Simulation summary

* HfO$_2$ (space group Pca2$_1$), hafnium vacancy defect, charge -1, spin 1/2, about C1 symmetry, nucleus: Hf with 7 O at 2.06 to 2.39 Å, 3.23 Å from the atom with the most spin: DD-PBE0 on HSE06 geometries (remark: the state is in doubt; the electron may be partly the host's own; the isotropic part lacks core polarization) Hf-177 isotropic HFCC -4.99 MHz, ¹⁷⁷Hf dipolar HFC A$_{dip}$ (A∥ = A$_{iso}$ + 2A_dip) -0.11 MHz